Simulation summary

When the H interstitial in Nb [Im-3m] (at 1 bar H2, assuming no compound formation) is calculated with r2SCAN+rVV10 on rescaled r2SCAN geometries (remark: beyond the dilute limit, so only a formal value), the log10 of the solubility in H atoms per host atom (100 °C) is 3.7, the log10 of the solubility in H atoms per host atom (400 °C) is 0.8 and the log10 of the solubility in H atoms per host atom (800 °C) is -0.6.
We ran RPBE on rescaled r2SCAN geometries on the H interstitial in Pd2Si [P-62m] (at 1 bar H2, assuming no compound formation) (remark: not checked against measurements) and found that its log10 of the solubility in H atoms per host atom (100 °C) is -13.4, its log10 of the solubility in H atoms per host atom (400 °C) is -8.7 and its log10 of the solubility in H atoms per host atom (800 °C) is -6.5.
When interstitial H in Zr [P63/mmc] (under 1 bar of H2, if no compound forms) is calculated with r2SCAN+rVV10 on rescaled r2SCAN geometries (remark: beyond the dilute limit, so only a formal value), the log10 of the solubility in H atoms per host atom (100 °C) is 4.5, the log10 of the solubility in H atoms per host atom (400 °C) is 1.1 and the log10 of the solubility in H atoms per host atom (800 °C) is -0.4.
When H bound to a monovacancy in Hf [P63/mmc] (exposed to H2 gas at 1 bar, equilibrium vacancy population, compound formation suppressed) is calculated with r2SCAN+rVV10 on rescaled r2SCAN geometries (remark: not checked against measurements), the log10 of the solubility in H atoms per host atom (100 °C) is -26.2, the log10 of the solubility in H atoms per host atom (400 °C) is -15.7 and the log10 of the solubility in H atoms per host atom (800 °C) is -10.9.
We ran r2SCAN+rVV10 on rescaled r2SCAN geometries on the H interstitial in AlMo3 [Pm-3n] (at 1 bar H2, assuming no compound formation) (remark: not checked against measurements) and found that its log10 of the solubility in H atoms per host atom (100 °C) is -9.6, its log10 of the solubility in H atoms per host atom (400 °C) is -6.7 and its log10 of the solubility in H atoms per host atom (800 °C) is -5.3.
When H trapped at a vacancy in W [Pm-3n] (the lowest of the inequivalent W sites, vacancies in equilibrium, under 1 bar of H2, if no compound forms) is calculated with RPBE on rescaled r2SCAN geometries (remark: not checked against measurements), the log10 of the solubility in H atoms per host atom (100 °C) is -47.1, the log10 of the solubility in H atoms per host atom (400 °C) is -27.3 and the log10 of the solubility in H atoms per host atom (800 °C) is -18.1.
We ran r2SCAN meta-GGA on H bound to a monovacancy in Au [Fm-3m] (exposed to H2 gas at 1 bar, equilibrium vacancy population, compound formation suppressed) (remark: not checked against measurements) and found that its log10 of the solubility in H atoms per host atom (100 °C) is -15.7, its log10 of the solubility in H atoms per host atom (400 °C) is -9.8 and its log10 of the solubility in H atoms per host atom (800 °C) is -7.0.
We ran RPBE on rescaled r2SCAN geometries on the H interstitial in Pt [Fm-3m] (at 1 bar H2, assuming no compound formation) (remark: run without spin, though r2SCAN would give the crystal moments) and found that its log10 of the solubility in H atoms per host atom (100 °C) is -11.1, its log10 of the solubility in H atoms per host atom (400 °C) is -7.2 and its log10 of the solubility in H atoms per host atom (800 °C) is -5.3.
When the H interstitial in NTa [P-62m] (at 1 bar H2, assuming no compound formation) is calculated with r2SCAN+rVV10 on rescaled r2SCAN geometries (remark: not checked against measurements), the log10 of the solubility in H atoms per host atom (100 °C) is -15.9, the log10 of the solubility in H atoms per host atom (400 °C) is -10.6 and the log10 of the solubility in H atoms per host atom (800 °C) is -8.1.
We ran PBEsol on rescaled r2SCAN geometries on interstitial H in CuAl2 [I4/mcm] (under 1 bar of H2, if no compound forms) (remark: not checked against measurements) and found that its log10 of the solubility in H atoms per host atom (100 °C) is -7.8, its log10 of the solubility in H atoms per host atom (400 °C) is -5.7 and its log10 of the solubility in H atoms per host atom (800 °C) is -4.7.
When H bound to a monovacancy in Pd [Fm-3m] (exposed to H2 gas at 1 bar, equilibrium vacancy population, compound formation suppressed) is calculated with r2SCAN meta-GGA (remark: not checked against measurements; run without spin, though r2SCAN would give the crystal moments), the log10 of the solubility in H atoms per host atom (100 °C) is -13.9, the log10 of the solubility in H atoms per host atom (400 °C) is -8.9 and the log10 of the solubility in H atoms per host atom (800 °C) is -6.5.
We ran r2SCAN+rVV10 on rescaled r2SCAN geometries on the H interstitial in O2Ru [P42/mnm] (at 1 bar H2, assuming no compound formation) (remark: not checked against measurements; run without spin, though r2SCAN would give the crystal moments) and found that its log10 of the solubility in H atoms per host atom (400 °C) is -2.4 and its log10 of the solubility in H atoms per host atom (800 °C) is -2.8.
We ran PBEsol on rescaled r2SCAN geometries on the H interstitial in CTa [Fm-3m] (at 1 bar H2, assuming no compound formation) (remark: not checked against measurements) and found that its log10 of the solubility in H atoms per host atom (100 °C) is -32.0, its log10 of the solubility in H atoms per host atom (400 °C) is -19.1 and its log10 of the solubility in H atoms per host atom (800 °C) is -13.1.
When the H interstitial in Si2V [P6222] (at 1 bar H2, assuming no compound formation) is calculated with r2SCAN+rVV10 on rescaled r2SCAN geometries (remark: not checked against measurements), the log10 of the solubility in H atoms per host atom (100 °C) is -16.3, the log10 of the solubility in H atoms per host atom (400 °C) is -10.7 and the log10 of the solubility in H atoms per host atom (800 °C) is -8.1.
When the H interstitial in Al3Ti [I4/mmm] (at 1 bar H2, assuming no compound formation) is calculated with RPBE on rescaled r2SCAN geometries (remark: not checked against measurements), the log10 of the solubility in H atoms per host atom (100 °C) is -7.5, the log10 of the solubility in H atoms per host atom (400 °C) is -5.7 and the log10 of the solubility in H atoms per host atom (800 °C) is -4.8.
When the H interstitial in NiSi [Pnma] (at 1 bar H2, assuming no compound formation) is calculated with r2SCAN+rVV10 on rescaled r2SCAN geometries (remark: not checked against measurements), the log10 of the solubility in H atoms per host atom (100 °C) is -16.8, the log10 of the solubility in H atoms per host atom (400 °C) is -11.0 and the log10 of the solubility in H atoms per host atom (800 °C) is -8.2.
We ran r2SCAN+rVV10 on rescaled r2SCAN geometries on the H interstitial in CV [Fm-3m] (at 1 bar H2, assuming no compound formation) (remark: not checked against measurements; run without spin, though r2SCAN would give the crystal moments) and found that its log10 of the solubility in H atoms per host atom (100 °C) is -26.6, its log10 of the solubility in H atoms per host atom (400 °C) is -16.1 and its log10 of the solubility in H atoms per host atom (800 °C) is -11.3.